Al2PSb (space group R3m), -3% uniaxial strain along [0001] | DFT (PBE) | mean atomic volume: 25 Å³/atom
tantalum monophosphide (space group I4_1md) | DFT (PBE) | mean atomic volume: 16 Å³/atom
Bi3V3N8 (space group Pm) | DFT (PBE) | mean atomic volume: 17 Å³/atom
Hf2TiNb3N6 (space group P3m1), uniaxial strain ε = -1.5% along [11-20] | PET-OMAD-S (machine-learned potential) | mean atomic volume: 11 Å³/atom